Formula & Space group & System & Method & Remark & Surface energy per unit area [J m-2] \\
\hline
RuNiGe$_{2}$ & P2$_{1}$ & (0 0 1) facet, 9.5 Å thick film & DFT (PBE) & doubtful: it includes the strain energy of another functional's geometry & 1.80 \\